At the HSE06 (VASP, on relaxed structures) level, B diffusion (q = +1) via O-Si⁴⁺-O around site 34 in thick, rough SiO2/Si(001) interface model C (Si-O-Si bond angles of 150° and 149°) shows an energy change in the hop of -2.13 eV and a migration barrier of 1.26 eV.
According to BEEF-vdW (Quantum ESPRESSO, free layers: 2, k points: 12, layers: 4), O2 on Pt(111) with no preadsorbed species has a O2 dissociation barrier of 0.00 eV, a O2 dissociative adsorption energy of -1.79 eV and a work function before O2 arrives of 5.84 eV.
According to r2SCAN, a substitutional carbon dopant at the amorphous-Ti0.50Si0.50-on-Si contact (wide sample 10, atomic layer 1, Si site 1, neighbouring atoms: 1 Ti and 4 Si) has a volume added by the dopant of -11.3 Å³, an energy left once the dopant is taken out of 0.00036 eV and a volume change left once the dopant is taken out, in size of 0.088 Å³.
According to a tunnelling model on r²SCAN (VASP, relaxed, force limit: 0.01), the aluminum dopant replacing silicon at site 8 of atomic plane 4 (coordinated by 4 Si) at the interface between silicon and amorphous Ti0.50Si0.50, wide sample 7 has a log10 of the contact resistivity in Ω cm² of -9.25.
At the r²SCAN (VASP, relaxed) level, B in a void on the film side of the a-Ti0.50(Si,Ge)0.50/Si0.5Ge0.5 interface (sample 14, site 1, coordinated by 1 Ti, 1 Ge and 2 Si) shows a segregation energy from the bulk of 0.804 eV, a shift of the electron barrier of 0.0743 eV and a volume added by the dopant of 5.57 Å³.
According to PET-MAD (a learned potential), Na hopping along O-Sb(for Si⁴⁺)-NH(for O) in amorphous SiO2, model D (around 16: Si-O-Si 115° and 123°) has a formation energy relative to the atom in crystalline Si of -4.52 eV and an energy change in the hop of 0.347 eV.
According to r²SCAN (VASP, relaxed), the sulfur dopant replacing germanium at site 6 of atomic plane 3 (coordinated by 1 Ge and 3 Si) at the interface between Si0.5Ge0.5 and amorphous Ti0.50(Si,Ge)0.50, wide sample 7 has a segregation energy from the bulk of -1.17 eV, a shift of the electron barrier of -0.201 eV and a volume added by the dopant of -0.414 Å³.
At the HSE06 level, Si hopping along O-Si⁴⁺-O at a Si(111)/SiO2 interface, model A (around 28: Si-O-Si 148° and 127°) at -1.0% strain shows a formation energy relative to the atom in crystalline Si of 3.16 eV and a migration barrier of 1.90 eV.
At the r²SCAN (our DFT code, relaxing) level, the 2-fold supercell of a Σ3(112) molybdenum grain boundary containing a monovacancy at the most compressed site shows a segregation energy per defect of -0.52 eV, a boundary energy of 2.29 J/m², an excess volume of 0.485 Å and a specific resistance of 0.8604 fΩ m².
According to PET-MAD (a learned potential, grain ang: 22, relaxed ang: 16), the Σ9(114) GB in Cu has a boundary energy of 0.667 J/m² and an excess volume of 0.125 Å.
According to HSE06 (our DFT code), oxygen adsorbed on Re(0001) with a subsurface Cu layer has a O adsorption energy at 1/4 ML of -3.87 eV, a O adsorption energy from 1/4 to 1/2 ML of -3.71 eV, a O adsorption energy from 1/2 to 1 ML of -3.20 eV and a change in work function at 1/4 ML of -0.26 eV.
At the PET-MAD (a learned potential) level, Si hopping along O-Sn(for Si⁴⁺)-O in amorphous SiO2, model A (around 80: Si-O-Si 138° and 171°) shows a formation energy relative to the atom in crystalline Si of 0.283 eV and an energy change in the hop of 2.83 eV.